* α-cristobalite SiO2(101) with 4.9 single silanols per nm², reaction O-Ta(NMe2)3(OH)* + H2O → O-Ta(NMe2)2(OH)2* + HNMe2 (co-reactant's ligand exchange; following O-H* + Ta(NMe2)5 → O-Ta(NMe2)4* + HNMe2 and then O-Ta(NMe2)4* + H2O → O-Ta(NMe2)3(OH)* + HNMe2; the grafted Ta is bonded to one O of the surface), 1.63 nm² cell: HSE06-D3(BJ)//r2SCAN+rVV10 position of the reacted slab's lowest empty electronic state relative to E_vac after release of any product gas -1.70 eV